First-principles data

When polar orthorhombic (Pca21) HfO$_{2}$ with Al on 6.25% of the cation sites and W on 3.12% of the cation sites (stress-free, one quasi-random Hf29Al2WO64 cell, uniform polarization reversal with the polar and spacer layers swapping roles) is calculated with HSE06 on r²SCAN+rVV10 geometries, the calculated band gap (at the transition state) is 4.3 eV. When an N vacancy near the Si$_{3}$N$_{4}$/polar-GaN interfaces (0.8 Å into the GaN from interface 2, the N face, (000-1), of GaN against Si3N4, at a site bonded to 3 Ga + 1 Si) is calculated with HISS (remark: one site in one model; not converged with the cell's size; the same calculation in HSE06 missed its lab check), the (+1/-1) charge transition level above the VBM of GaN is 2.64 eV, the (-1/-2) charge transition level above the VBM of GaN is 3.59 eV and the (-2/-3) charge transition level above the VBM of GaN is 3.74 eV. We ran DFT-HSE06 on the oxygen-nitrogen pair (O$_{As}$–N$_{As}$) in zinc-blende GaAs in F$\bar{4}$3m, No. 216 (charge 0, spin 1/2, about Cs symmetry, nucleus: Ga with 1 N at 2.07 Å and 2 As at 2.55 Å, with the most spin) (remark: this charge is never the stable one; the isotropic part lacks core polarization) and found that its gallium-69 hyperfine parameter along the principal axis of weakest coupling is 2305 MHz, its ⁶⁹Ga A-tensor eigenvalue of intermediate magnitude is 2312 MHz and its principal value of A(⁶⁹Ga) with the greatest magnitude is 2518 MHz. We ran PBEsol ΔSCF on r²SCAN+rVV10 geometries on an O atom (bonded to C, and to Zr of the surface) of intact adsorbed acetone on hydroxylated ($\bar{1}$11) face of monoclinic-phase ZrO$_{2}$ bearing 4.5 bridging OH groups per square nanometer (coverage 0.75 per nm²) (remark: its lab check passed, but had no case like this; a bond of the surface opens) and found that its O 1s core-level binding energy (CLBE, from the surface's pre-adsorption vacuum level, aligned to one measured peak) is 535.39 eV and its O 1s binding energy shift relative to the substrate peak is 0.56 eV. When vanadium (V, which isn't a vacancy) on Ti's site in rutile TiO2 in P42/mnm (net spin 1 μB at charge 0 and 2 μB at charge -1) is calculated with DD-r²SCAN (remark: depends on the cell's size; such values missed their lab check), the vertical optical emission energy, conduction band to defect, charge 0 before capture is 0.17 eV and the vertical optical ionization energy, electron to the conduction band, initial charge state -1 is 2.28 eV. When interstitial Al at the Si core of the Lomer edge dislocation in SiC in F-43m (Burgers vector 1/2⟨110⟩, line along ⟨110⟩, glide plane (001), core structure: 5/7 ring, one defect per 12.3 Å of line) is calculated with DFT-r2SCAN (remark: this method missed its lab check in Si; the crystal between the cell's cores is strongly sheared), the binding energy to the dislocation (positive = attractive) for a mid-gap Fermi level, charge state +1 at the core and +3 in the bulk is 3.39 eV and the dislocation binding energy of the defect with charge +3, positive if attractive is 3.20 eV. We ran collision-limit rate theory on ωB97M-V//ωB97X-D3(BJ) on the protolytic elimination of HF from TaF$_{5}$ + CH$_{3}$SH to form Ta(CH$_{3}$S)F$_{4}$ in the gas phase (remark: this method missed its lab check on rates; no saddle was found, and the real rate may be far lower) and found that its upper bound on log10(reaction probability per collision) at 100 °C (high-pressure limit) is -9.8, its upper bound on log10(reaction probability per collision) at 200 °C (high-pressure limit) is -7.9, its upper bound on log10(reaction probability per collision) at 300 °C (high-pressure limit) is -6.6 and its upper bound on log10(reaction probability per collision) at 400 °C (high-pressure limit) is -5.7. When an O atom (bonded to 2 In and 1 Zn; to 3 In and 1 Zn without the defect; 3.65 Å from the defect) at interstitial H (charge +1; as a hydroxyl; nearest metals Zn at 2.5 Å, Zn at 2.6 Å, Zn at 2.6 Å, In at 2.6 Å and In at 2.8 Å) in In-Zn-O in the amorphous phase (In:Zn at. ratio 1:1) is calculated with HSE06 on r²SCAN geometries (remark: such values missed their lab check; a learned potential made the glass), the ¹⁷O C_Q is 5.57 MHz. When the reaction Ca* + 2 F* + 2 H(Me2amd)(g) → Ca vacancy + Ca(Me2amd)2(g) + 2 HF(g) (Me2amd = N,N'-dimethylacetamidinate) at a top Ca atom (originally bonded to 7 F) on CaF2(111) (1.52 nm² cell) is calculated with r²SCAN+rVV10 (remark: this method missed its lab check on which materials etch), the overall reaction energy, normalised to the number of atoms removed is 7.20 eV. We ran rev-vdW-DF2 on the band of the bend of SiH bonded to three Si (2 modes per cell) at the reacting site after the step Cl* + H* → HCl(g) (at two top atoms that face each other across a trough (Ge-Cl and Ge-H)) on otherwise H-passivated (110) surface of Si (1.3 nm² cell) (remark: not checked against measurements; the product may have lower forms) and found that its infrared intensity I$_{⊥}$ (per cell, field perpendicular to the surface plane) is 1.0 km/mol. When single Hf atom on bicrystalline freestanding monolayer h-BN, 21.8° tilt boundary, 5-7 ring structure with N-N bonds is calculated with r²SCAN+rVV10 (remark: not checked against measurements; the highest hop lies on one face, not in the crossing; assumes that the spin changes freely), the penetration barrier through the sheet from the most stable site is 4.19 eV. We ran rev-vdW-DF2 on the reaction Ti(N(CH3)2)2Cl2* + SiCl3* → Ti(N(CH3)2)2Cl* + SiCl4* on Si-terminated C49-TiSi2(021) (axes a < c < b) (remark: this method missed its lab check; further bonds break past the saddle) and found that its energy barrier measured from the isolated adsorbed reactants is 1.23 eV. When magnesium in an interstitial position (Mg$_{i}$) in ordered ZnSe$_{0.25}$S$_{0.75}$ in P$\bar{4}$3m, No. 215 (an ordered alloy) is calculated with DFT-r2SCAN, the Bader charge on Mg for defect charge state q = +2 is 1.69 e. When the gas-phase protolysis GaF2I + HI → GaFI2 + HF is calculated with PBE0-D3(BJ)//ωB97X-D3(BJ), the reaction enthalpy ΔH$_{r}$ (298 K) is -50.9 kJ mol⁻¹. When the recoil ejection of Cl from the surface of amorphous HfO2 with 6.7 OH per nm², then modified (added HCl: 0.8 per nm²) (kick along the outward normal to the Cl atom, which has 1 Cl-Hf bond to the surface and lies 1.27 Å below the highest atom, 1.19 nm² cell at 0 K, one trajectory after a recoil of 6.928 eV) is calculated with r²SCAN molecular dynamics (remark: a learned potential made the glass), the Cl height change z(67.2 fs) − z(0) is 3.51 Å. When the etch step *W + *OH + HF(g) → *W-F + H2O(g) (HF turning OH into H2O; once the site has reacted with 1 HF) on pristine monoclinic WO$_{3}$(001) (1.08 nm² cell) is calculated with ωB97M-V//r²SCAN+rVV10 (remark: not checked against measurements; the barrier may be largely the molecule's release from another site), the intrinsic barrier from the adsorbed state is 0.05 eV, the TS energy relative to separated reactants is -0.74 eV and the reverse barrier from the adsorbed products is 0.13 eV. When the reaction Ru(acac)2(CO)2* → Ru(acac)(CO)2* + acac* on Al-terminated RuAl(100) precovered with 4.3 C2H5 per nm² (1.61 nm² cell, acac: acetylacetonate) is calculated with optB88-vdW//rev-vdW-DF2 (remark: the same calculation in rev-vdW-DF2 missed its lab check on clean surfaces' barriers; the clean surface was searched harder than the layer; only an estimate, as no saddle converged; it binds differently on the clean surface), the change in apparent activation energy relative to the clean surface, both measured from the gas phase is 2.41 eV. We ran DFT-HSE06 on a boron-on-nitrogen antisite (B$_{N}$) in zinc-blende BN (net spin 1 μB at charge -1 and 0 μB at charge -2) and found that its (−/2−) thermodynamic transition level above the valence band edge is 3.84 eV and its (−/2−) thermodynamic transition level below the conduction band edge is 1.95 eV. When the sodium-gallium pair (Na$_{Mg}$–Ga$_{Mg}$) in rock-salt MgO (charge -1, spin 1/2, about C2v symmetry, nucleus: Ga with 6 O at 2.08 to 2.29 Å, part of the defect and with the most spin) is calculated with DD-PBE0 on HSE06 geometries (remark: this charge is never the stable one; the sign means little, as η is near 1), the nuclear quadrupole coupling constant (NQCC) of gallium-69 is 4.78 MHz. We ran r²SCAN+rVV10 on a wurtzite Al$_{0.86}$Sc$_{0.14}$N(0001) film sandwiched between N-terminated TaN(111) electrodes under short-circuit conditions (8 cation planes thick, ordered alloy with zigzag chains of the rarer cation, rock-salt TaN strained to fit the film, abrupt single-domain model, planes counted from the interface that the polarization points away from) (remark: not checked against measurements; an electrode reconstructed) and found that its layer-projected DOS at the Fermi energy, cation layer 7 is 0.00038 per eV per cation and its layer-projected DOS at the Fermi energy, cation layer 8 is 0.0023 per eV per cation. We ran DFT (LDA) on a bilayer of MoSiGeN4 (N-Ge-N-Mo-N-Si-N from the bottom) on WSi2N4 in AbBcBbA BcCaCcB stacking (sites lettered from the bottom, anions in capitals, strained to a common lattice) (remark: not checked against measurements) and found that its valence band edge E$_{v}$ relative to the vacuum above the top surface is -4.561 eV and its CBM energy referenced to the top-surface vacuum level is -3.935 eV. When interstitial O near the interface of SiO2 on 4H-SiC(11-20) (1.7 Å into the amorphous SiO2 from interface 1, bonded to 1 O + 1 Si at charge 0, bonded to 2 Si at charge -2) is calculated with DFT-HSE06 (remark: one site in one model; its rebonding leaves an atom further out short of a bond; its depth differs with its charge), the integrated spin density in charge state -1 is 1 μB, the O–Si bond length, the shortest bond of the O atom, in charge state -1 is 1.596 Å, the IAO partial charge on O (charge state -1) is -0.92 e and the largest atomic Hirshfeld spin population, on C, charge state -1 is 0.59 μB. We ran r²SCAN+rVV10 on one Ti atom on free-standing pristine monolayer 1T-TiS2 (at the transition state for passing through) and found that its distance from the sheet's mid-plane is 0.75 Å and its energy cost of deforming the sheet is 5.06 eV. We ran TASK on r²SCAN geometries on MgZnO$_{2}$ (space group 26, Pmc2₁) with an W concentration of 6.6×10²⁰ cm⁻³ on Mg sites (3.12% of them) (ordered alloy, periodic array of neutral dopants, at the undoped r2SCAN lattice, site symmetry m, no spin-orbit coupling) (remark: the same calculation in HSE06 missed its lab check; another form is close in energy, and other methods may prefer it) and found that its calculated energy gap change of the dopant-free host with an equal number of excess electrons in a homogeneous neutralizing background is -0.048 eV, its blue shift of the absorption edge of the undoped host at the same electron concentration in jellium is 0.652 eV, its optical effective mass of the undoped host with the same number of electrons added in a jellium background is 0.456 m_0 and its unscreened free-carrier plasma energy of the undoped crystal with as many electrons and a uniform neutralising background is 1.41 eV.